{"formula": "Mg on In's site near the interface of amorphous Al2O3 on bixbyite In2O3(001)", "case": "3.8 Å into the bixbyite In2O3 from interface 1", "xc": "HISS", "remark": "one site in one model; a metastable level in HSE06; involves a charge at which the stack's own anions bond to each other; the same calculation in HSE06 missed its lab check", "ε(+1/0) relative to the valence band maximum of bixbyite In2O3 [eV]": 1.73}